Calculated properties

formula; space group; system; functional; computed width of the largest electronic gap close to EF [eV]; computed energy gap between occupied and unoccupied states [eV]; experimental value
wurtzite-stannite Cu2ZnSiS4; -; -; DFT-HSE06; 2.646; 2.646; band gap = 3.04 eV (orthorhombic, wurtzite-derived)
ZrSe3; P21/m; -; DSH; 1.252; 1.252; optical gap = 1.2 eV (ZrSe3 type, optical absorption)
ordered Cd0.5Hg0.5S0.25Te0.75; Pmm2; neutral Vac_{Cd} (next to 2 S and 2 Te), periodic cell with 32 atoms; r²SCAN+SOC; 0.205; 0.000; -
SrPO3F; P21/c; -; DFT-PBEsol; 5.497; 5.497; -